First-principles data

Formula & Space group & System & Method & Remark & Result \\
\hline
Sc5SiSe2S3 & C2/m & - & PBEsol & - & density of states within about 0.4 eV of the Fermi level 0.222 states/eV per atom; energy of mixing from Sc5SiSe5 and Sc5SiS5 in the C2/m structure 11.68 meV/atom \\
GaBa₂Se & P2₁/m & - & PBEsol & - & density of states within about 0.4 eV of the Fermi level 0.657 states/eV per atom \\
Co₂YSi₂ & I4/mmm & iron dopant on a cobalt site, 25% Fe & HSE06 & - & density of states within about 0.4 eV of the Fermi level 0.261 states/eV per atom \\
Y2MnPt3Si4 & P-4m2 & neutral Pt vacancy (4-fold site), 30-atom cell & PBEsol & - & density of states within about 0.4 eV of the Fermi level 0.546 states/eV per atom; spin polarisation near the Fermi level -18.55 %; net spin moment of the cell 4.258 μB; largest spin moment on one atom 2.201 μB \\
Ga₂Rh₃Mn & P3̄m1 & neutral manganese on the rhodium site (next to 6 Ga and 2 Mn), 36-atom cell & r2SCAN & - & density of states within about 0.4 eV of the Fermi level 0.244 states/eV per atom; spin polarisation near the Fermi level 13.72 %; net spin moment of the cell 30.79 μB; largest spin moment on one atom 3.900 μB \\
ZrMo2Ga4 & I4/mmm & - & r2SCAN & - & density of states within about 0.4 eV of the Fermi level 0.494 states/eV per atom; shear modulus (Hill average) 77.54 GPa; Young's modulus (Hill average) 200.9 GPa; elastic constant C11 281.1 GPa; elastic constant C12 132.5 GPa; elastic constant C13 80.55 GPa \\
AgPt₃O₆ & Cmmm & - & OFR2 & doubtful & density of states within about 0.4 eV of the Fermi level 0.380 states/eV per atom \\
ZnNiCoHf & F4̄3m & - & LDA & - & density of states within about 0.4 eV of the Fermi level 0.707 states/eV per atom \\